* ordered Ba3Mg0.5Hg0.5 (space group No. 139): HSE03 bulk elastic modulus 11 GPa
* Al2Ca2S5 (space group No. 164), lattice fixed to that of Ca2Al2Se5: PET-MAD-S 1.6+D3(BJ) (machine-learned potential) bulk elastic modulus 20 GPa